We ran PET-OMATPES, in a cluster expansion on structures that the potential relaxed and DFT didn't on Co2HfGe (space group Fm-3m, #225) (pair: Ge Hf) and found that its antisite fraction at 1000 K from an MLIP-based cluster expansion is 0.0 % and its cluster-expansion ordering energy based on a machine-learned interatomic potential is 222 meV atom⁻¹.